Rh$_{2}$TiGe$_{2}$ (I4/mmm, No. 139), biaxially strained by +2% in the (001) plane by r2SCAN => strain component in the direction normal to (001) -1.679 %
Cr$_{7}$Mo (I4/mmm, No. 139), biaxially strained by -1% in the (001) plane by r2SCAN => strain component in the direction normal to (001) 0.608 %
Al$_{2}$TeSe$_{4}$ (I4/m, No. 87), biaxially strained by +1% in the (001) plane by r2SCAN => strain component in the direction normal to (001) -0.288 %
SnGeO4 (I-4m2), -0.8% biaxial strain in the (001) plane by r2SCAN => strain component in the direction normal to (001) 0.880 %
SiSe2 (I-42d), +1.2% biaxial strain in the (001) plane by r2SCAN => strain component in the direction normal to (001) -1.280 %
D1a Ni$_{4}$Mo, biaxially strained by -1.5% in the (001) plane by r2SCAN => strain component in the direction normal to (001) 1.901 %
CrTi$_{4}$ (I4/m, No. 87), biaxially strained by -1.5% in the (001) plane by PBEsol => strain component in the direction normal to (001) 1.151 %
TaPd2Al (P4/mmm), -1% biaxial strain in the (001) plane by r2SCAN => strain component in the direction normal to (001) 1.283 %